Computed values

AgCo2(110) (I4/mmm, tetragonal), slab thickness = 7.5 Å by PBEsol -> specific surface energy 1.9 J/m²
ZrTiSi2 (Pmc21), (010) surface, 5.1 Å film by LDA (remark: doubtful: it includes the strain energy of another functional's geometry) -> specific surface energy 2.6 J/m²
As3BiFe4V4 (P-43m, cubic) by r2SCAN -> effective mass of electrons 0.61 m_e
Na2H (P-3m1), neutral H interstitial, 27-atom cell, H-rich by optB88-vdW (remark: doubtful: it includes the strain energy of another functional's geometry) -> ΔEf -0.2 eV
Cu3Sn (P63/mmc) by r2SCAN -> mean density of states in a window of roughly ±0.4 eV centred on EF 0.246 states/eV per atom
C2SiTa(11-20) (P6_3mc, hexagonal), slab thickness = 8.0 Å by PBEsol -> mean density of states in a window of roughly ±0.2 eV centred on EF 0.321 states/eV per atom
PtS4Sn (P2/m, monoclinic), atomically thin sheet, 1-layer slab by r2SCAN+rVV10 -> electron affinity (EA) 5.0 eV
O4SiTi(100) (Cmmm, orthorhombic), slab thickness = 12.5 Å by LAK -> electron affinity (EA) 6.2 eV